Within HSE06, InGa4AlSb6 (space group #25) is found to have an E_onset (α = 10 μm⁻¹) of 1.951 eV, a 589 nm reflectivity of 38.16 %, a refractive index at 589 nm of 4.132, an absorption index k at 589 nm of 0.624, a refractive index at 193 nm of 1.101 and an absorption index k at 193 nm of 2.399. Within LAK, Sr2CuO2Cl2 (space group I4/mmm) is found to have a DOS within ~0.2 eV of EF of 0.120 states/eV per atom. Within SCAN, ordered Hf0.5Zr0.5TiAs (space group #65) (remark: doubtful: it includes the strain energy of another functional's geometry) is found to have an energy difference ΔE with respect to the I4mm ordered configuration of 0.146 meV atom⁻¹. Ba2CdSeO6 (space group #225) was studied in PBEsol, where its polycrystalline longitudinal sound velocity equals 5.570 km s⁻¹, its transverse wave speed cT in a polycrystalline solid equals 3.060 km s⁻¹ and its θD^el equals 426.0 K. Within rMS-RPBEl, Sr2TeSe2 (space group #139) (at 3 gigapascals) is found to have an average electron effective mass of 0.32 m₀. Within PBEsol, TaTi3C2Al2 (space group #25) is found to have a volume of 14.4 Å³ per atom. MgGa2SnN4 (space group #25) (-1.2% uniaxial strain parallel to [010]) was studied in HSE06, where its calculated band-gap energy equals 1.75 eV. Cu2HgSiSeS2Te (space group #8) (+2% uniaxial strain parallel to [001]) was studied in r²SCAN, where its calculated band-gap energy equals 0.52 eV. Ti5Pt4Al (space group #123) was studied in MACE-MPA-0 (machine-learned potential), where its formation energy per atom equals -0.76 eV atom⁻¹. In4Al3P6Sb (space group R3m) (on the lattice of In4Ga3P6Sb) was studied in PBEsol, where its elastic stiffness coefficient c13 equals 39.71 GPa, its elastic stiffness coefficient c33 equals 133.7 GPa, its elastic stiffness coefficient c44 equals 30.17 GPa, its polycrystalline Poisson's ratio ν (Hill average) equals 0.288, its polycrystalline longitudinal sound velocity equals 5.301 km s⁻¹ and its transverse wave speed cT in a polycrystalline solid equals 2.893 km s⁻¹. Within r²SCAN, MoCo3Si2 (space group #123) is found to have an elastic stiffness coefficient c13 of 199.7 GPa, an elastic stiffness coefficient c33 of 395.3 GPa, an elastic stiffness coefficient c44 of 147.0 GPa, a largest atomic spin magnetic moment of 0.830 μ_B, a polycrystalline Poisson's ratio ν (Hill average) of 0.300 and a polycrystalline longitudinal sound velocity of 7.097 km s⁻¹. Within r²SCAN, ordered HgIn0.5Al0.5Cl2 (space group #8) is found to have a transverse wave speed cT in a polycrystalline solid of 0.747 km s⁻¹ and a θD^el of 79.34 K.